Calculated properties

Stillinger-Weber (force field) run on ZnCd₄SSe₄ (space group Imm2), [100], [010] shear strain component = +4.5% finished: lowest optical phonon frequency at Γ (imaginary shown as negative) = 55.91 cm-1
r2SCAN+D3(BJ) run on CdI2-type silicon disulfide, under uniaxial strain of -0.5% in the [112̄0] direction finished: a-axis length = 3.271 angstrom, c-axis lattice parameter = 5.843 angstrom, crystallographic density Dx = 2.837 g/cm3, avg. NN distance rNN = 2.294 angstrom, shortest Si nearest-neighbour distance = 2.294 angstrom, maximum distance from Si to its first-shell neighbors = 2.302 angstrom; vs experiment: unstrained SiS2 (orthorhombic, Ibam): density 2.02 g/cm³
r2SCAN run on NaSnSb (space group R3m) finished: crystallographic density Dx = 4.558 g/cm3, avg. NN distance rNN = 3.034 angstrom, a-axis length = 4.315 angstrom, c-axis lattice parameter = 17.86 angstrom, mean distance between the sodium site and the 14 closest atoms = 3.815 angstrom
rSCAN run on Ba₂MgB₂O₆ (space group R3̄m) (remark: doubtful: it includes the strain energy of another functional's geometry) finished: formation enthalpy = -3.00 eV per atom
r2SCAN run on CuSnCl₆ (space group R3̄) finished: V/N = 22.9 Å3/atom
r2SCAN run on Zn3Al3SbAs2Se3 (space group Cm) finished: formation enthalpy = -0.67 eV per atom
PET-MAD-S 1.6 (machine-learned potential) run on Pt₂CuAl (space group Cmmm) finished: Debye temperature derived from elastic moduli = 333.7 K
HSE06 run on Mg4CdZnO6 (space group Pm) finished: computed bandgap = 3.24 eV
r2SCAN run on Ba₂SnF₆ (space group Immm) finished: conduction-band effective mass = 0.95 m₀
SevenNet-0 (machine-learned potential) run on Sn₂Si₂CGe₃ (space group Amm2) (remark: doubtful: it relaxed to a cell whose proportions differ from the given one's by over 8%) finished: K0 = 53 GPa
HSE06 run on BeHg₃S₄ (space group I4̄2m), +0.5% (001) biaxial strain finished: (001) out-of-plane strain = -0.654 %
rVV10 run on 3R-molybdenum diselenide (space group R3m), under uniaxial strain of -2% in the [112̄0] direction finished: lowest optical phonon frequency at Γ (imaginary shown as negative) = 157.9 cm-1
r2SCAN run on In3BP4 (space group Amm2) finished: V/N = 21.9 Å3/atom
PET-OMat-S+D3(BJ) (machine-learned potential) run on GaCl (gallium monochloride) (space group Cmcm), under uniaxial strain of +1.6% in the [001] direction (remark: doubtful: it relaxed to a cell whose proportions differ from the given one's by over 8%) finished: strain energy = 1.236 meV atom⁻¹, uniaxial stress σ (positive in tension) = 0.836 GPa
PBEsol run on LaRh₂Si₂P (space group I4/mmm) finished: lowest optical phonon frequency at Γ (imaginary shown as negative) = -65.64 cm-1
MACE-MPA-0 (machine-learned potential) run on ScPt₂Cd (space group I4̄m2) finished: formation enthalpy = -0.80 eV per atom
HSE12s+SOC run on La₄Ga₄O₄Se₃S₅ (space group Pm) finished: conduction-band effective mass = 0.53 m₀
HSEsol run on ordered TiIn₀.₅Al₀.₅ (space group P4/mmm) finished: computed bandgap = 0.00 eV
HSE06 run on InAl₂N₃ (space group P3m1), under uniaxial strain of +1.5% in the [0001] direction finished: computed bandgap = 2.17 eV
PBEsol run on Mo₃In (space group P4/mmm) finished: Debye temperature derived from elastic moduli = 361.2 K
HSE06 run on Cd₃HgZn₃Te₇ (space group R3m) finished: computed Eg (direct) = 1.124 eV
PET-OMAD-S (machine-learned potential) run on ZrCu₂Ga (space group P4/mmm) finished: C44 = 60.52 GPa, Poisson's ratio from the Hill-averaged bulk and shear moduli = 0.337, polycrystalline longitudinal sound velocity = 4.986 km s⁻¹, polycrystalline transverse sound velocity = 2.475 km s⁻¹, Debye temperature derived from elastic moduli = 334.5 K
HISS run on Mg2YBiO6 (space group R3) finished: conduction-band effective mass = 0.58 m₀
PBEsol run on Ti₂Sn₃C₅ (space group R3m) finished: formation enthalpy = 0.39 eV per atom
PET-OMat-S (machine-learned potential) run on ordered Ga₀.₂₅Al₀.₇₅N (space group C2/m), -3% (001) biaxial strain finished: lattice thermal conductivity (κxx + κyy + κzz)/3 at 300 K = 22.76 W/m·K, lattice thermal conductivity (κxx + κyy + κzz)/3 at 300 K with one isotope per element = 22.92 W/m·K
r2SCAN+D3(BJ) run on chalcopyrite-type CuPN₂, -2.4% (110) biaxial strain finished: ε(0) = 10.0
r2SCAN run on Nb₄InB₂P (space group P6̄m2) finished: V/N = 15.4 Å3/atom
HISS run on FrPdS2 (space group Cmcm) finished: density of states within about 0.2 eV of the Fermi energy = 0.651 states/eV per atom
r2SCAN+SOC run on Rb₂BiSbO₄ (space group C2), under uniaxial strain of +1.5% in the [100] direction finished: computed bandgap = 2.22 eV
LDA run on Ca₄In (space group I4/m) finished: lowest optical phonon frequency at Γ (imaginary shown as negative) = 93.65 cm-1
LDA run on YWB4 (space group P6/mmm) finished: formation enthalpy = -0.55 eV per atom
MACE-MPA-0 (machine-learned potential) run on Sc₂Au₃In₂ (space group R3̄m) (remark: without LO-TO splitting) finished: highest phonon wavenumber at q = 0 (without LO–TO splitting) = 183 cm-1